Computed values

Pb2Si3Ge5 in I-4m2, on the lattice of Sn2Si3Ge5 / DFT (PBEsol) / mean distance to the closest neighbouring atom: 2.452 Å / mean bond length between the Pb site and its 4 nearest neighbours: 2.634 Å
AlIn5As6 in Cm / DFT (PBE) / enthalpy of formation: -0.3 eV atom⁻¹
SnZnPAs in I212121 / DFT (PBEsol) / calculated electronic band gap: 0.3 eV
VInSr2O6 in Fm-3m / PBE0 / calculated electronic band gap: 3.8 eV